Lu2TiCo3 (P2/m) was studied in r²SCAN (remark: doubtful), where its calculated energy band gap equals 0.00 eV.
Within DFT-LDA, Ni2CuAl4 (I4/mmm) (cell parameters taken from Ni2CuZn4) is found to have a net magnetic moment μ of 0.00 Bohr magnetons per atom.
Within HSE, NiSn (P63/mmc) (remark: without LO-TO splitting) is found to have a highest optical phonon frequency at Γ of 263 cm^-1.
Within PET-OMat-S+D3(BJ) (machine-learned potential), BeMg3Se2Te2 (Pmm2) is found to have a lowest ω_opt(Γ) (< 0 if imaginary) of 32.53 cm^-1.
Within r²SCAN, ordered Ge0.25Si0.75 (Pmma) (uniaxially strained by +1% along [100]) is found to have a maximum distance from Si to its first-shell neighbors of 2.391 Å and an avg. transverse strain ε_T of -0.198 %.
Rb3AuI2 (I4/mmm) was studied in GGA-PBEsol, where its calculated energy band gap equals 3.00 eV.
Cd2Zn3S3Te2 (R3m) was studied in PET-MAD-S 1.6 (machine-learned potential), where its E_f equals -0.71 eV/atom.
BaSrCa2Zn (P4/mmm) was studied in rMS-RPBEl, where its E_f equals -0.02 eV/atom.